adsorbed HfCl₄ on an unsupported WS₂ monolayer, coverage 0.72 per nm², intact
functional: r²SCAN+rVV10
closest nonbonded contact between adsorbate Hf and surface S: 3.92 Å
largest change in Hf–Cl bond distance upon adsorption: 0.004 Å